Computed values

## W₂V₃C₅ (P6̄m2)
MACE-MPA-0 (machine-learned potential) results
average volume per atom: 9.8 Å^3/atom